DFT results

Q: What does GGA-PBE give for AlZnCuP2 [#47] (at the lattice parameters of CuZnAlAs2)?
A: The mean distance to the nearest neighbour is 2.535 Å and the mean distance from the P site to its 6 nearest neighbours is 2.559 Å.